Q: What does DFT-PBEsol give for a substitutional Ni impurity (Ni_{Fe}) in bcc iron (Im-3m, #229) (1 out of 32)?
A: The average DOS within approximately ±0.4 eV of the Fermi level is 0.970 states/eV per atom, the spin polarization near the Fermi level is 22.59 % and the largest single-site spin moment (m_max) is 2.201 μ_B.

Q: What does DFT-r2SCAN give for a neutral Sn antisite on the Cd site (Sn_{Cd}) in CdSn2Te3 (P-3m1, #164) (24-atom simulation cell) (remark: doubtful)?
A: The average DOS within approximately ±0.4 eV of the Fermi level is 0.142 states/eV per atom.

Task: estimate the DFT-PBEsol result for ZrTiSi2 (Pmc2_1, #26).
Answer: average DOS within approximately ±0.4 eV of the Fermi level 0.371 states/eV per atom

Q: What does DFT-PBEsol give for Mn on the Al site (Mn_{Al}) in Al2CoCu (P4/mmm, #123) (12.5% Mn substitution)?
A: The average DOS within approximately ±0.4 eV of the Fermi level is 0.453 states/eV per atom, the spin polarization near the Fermi level is 1.82 %, the net spin magnetisation per cell is 5.338 μ_B and the largest single-site spin moment (m_max) is 3.039 μ_B.

Task: estimate the DFT-PBEsol result for Au on the Cu site (Au_{Cu}) (site 2 of 2) in Cu3CdAl8 (Cmmm, #65) (1 out of 6).
Answer: average DOS within approximately ±0.4 eV of the Fermi level 0.268 states/eV per atom

Q: What does DFT-PBEsol give for a neutral Ge monovacancy (V_{Ge}) in Ge2SiC (P-4m2, #115) (32-atom simulation cell)?
A: The average DOS within approximately ±0.4 eV of the Fermi level is 0.202 states/eV per atom.

Q: What does DFT (LDA) give for a neutral As antisite on the P site (As_{P}) in CaFe2PAs (I4mm, #107) (25-atom simulation cell)?
A: The average DOS within approximately ±0.4 eV of the Fermi level is 0.565 states/eV per atom.

Task: estimate the DFT (LDA) result for a neutral Sb monovacancy (V_{Sb}) in InGa2As2Sb (P3m1, #156) (24-atom simulation cell).
Answer: average DOS within approximately ±0.4 eV of the Fermi level 0.116 states/eV per atom

Task: estimate the DFT-PBEsol result for Ag on the Au site (Ag_{Au}) in TiAu4 (C2/m, #12) (1 out of 24) (remark: doubtful).
Answer: average DOS within approximately ±0.4 eV of the Fermi level 0.488 states/eV per atom

Q: What does r2SCAN+D3(BJ) give for WAsBr (Pm, #6)?
A: The average DOS within approximately ±0.4 eV of the Fermi level is 0.389 states/eV per atom.

Q: What does DFT-r2SCAN give for SnHgSeTe (Pm, #6) (-1.6% biaxial strain in the (100) plane, {100} in the parent tetragonal cell)?
A: The average DOS within approximately ±0.4 eV of the Fermi level is 0.326 states/eV per atom.

Task: estimate the DFT (LDA) result for a neutral Mo vacancy (site 2 of 2) in MoN (P63/mmc) (32-atom cell).
Answer: average DOS within approximately ±0.4 eV of the Fermi level 0.386 states/eV per atom

Q: What does DFT-PBE give for a neutral Al-on-Ir antisite in B2 AlIr (Pm-3m) (32-atom cell) (remark: doubtful)?
A: The average DOS within approximately ±0.4 eV of the Fermi level is 0.256 states/eV per atom.

Q: What does DFT-PBEsol give for a neutral Al monovacancy (V_{Al}) (10-fold site) in Ca2Al3As3 (P4mm, #99) (32-atom simulation cell)?
A: The average DOS within approximately ±0.4 eV of the Fermi level is 0.298 states/eV per atom.

Task: estimate the DFT-PBEsol result for a neutral Hf antisite on the Ti site (Hf_{Ti}) in HfTi2N3 (P-3m1, #164) (24-atom simulation cell).
Answer: average DOS within approximately ±0.4 eV of the Fermi level 0.347 states/eV per atom

Task: estimate the DFT-PBEsol result for NaHg2SI (P4/mmm) (remark: doubtful).
Answer: average DOS within approximately ±0.4 eV of the Fermi level 0.165 states/eV per atom

Q: What does DFT (LDA) give for MoVS2Se2 (P3m1, #156)?
A: The average DOS within approximately ±0.4 eV of the Fermi level is 0.409 states/eV per atom, the spin polarization near the Fermi level is -3.45 % and the largest single-site spin moment (m_max) is 0.202 μ_B.

Q: What does DFT-PBEsol give for a neutral H interstitial in Nb2C (P-3m1) (under -1% of biaxial strain in the (0001) plane, 27-atom cell)?
A: The average DOS within approximately ±0.4 eV of the Fermi level is 0.439 states/eV per atom.

Task: estimate the DFT-PBEsol result for Te on the As site (Te_{As}) in pyrite-type silicon diarsenide (Pa-3, #205) (1 out of 16).
Answer: average DOS within approximately ±0.4 eV of the Fermi level 0.229 states/eV per atom

Task: estimate the DFT-PBEsol result for TaW (Cmmm).
Answer: average DOS within approximately ±0.4 eV of the Fermi level 0.699 states/eV per atom

Task: estimate the DFT-PBE result for HfNbCN (R3m, #160).
Answer: average DOS within approximately ±0.4 eV of the Fermi level 0.325 states/eV per atom

Task: estimate the DFT-r2SCAN result for F on the O site (F_{O}) in romarchite (tin monoxide) (1 out of 16).
Answer: average DOS within approximately ±0.4 eV of the Fermi level 0.075 states/eV per atom

Q: What does PBE+D3 give for Ba3SrHg2Bi4 (Cm, #8)?
A: The average DOS within approximately ±0.4 eV of the Fermi level is 0.274 states/eV per atom and the energy of mixing ΔE_mix (reference states: Ba2HgBi2 and Sr2HgBi2, both in space group Ibam) is 7.129 meV atom⁻¹.

Task: estimate the MS2 result for Mn2CoCuSb2 (P-4m2, #115).
Answer: average DOS within approximately ±0.4 eV of the Fermi level 0.321 states/eV per atom, spin polarization near the Fermi level 63.78 % and largest single-site spin moment (m_max) 3.826 μ_B